DFT results

[TeO$_2$F$_2$(OH)$_2$]²⁻ in aqueous solution (octahedral, singlet) was studied in B3LYP-D4/C-PCM with no outer waters, where its internuclear distance of the Te–F bond equals 2.041 Å, its shortest bond length from Te to oxo equals 1.857 Å, its longest bond length from Te to oxo equals 1.866 Å and its Te–OH bond length equals 2.014 Å.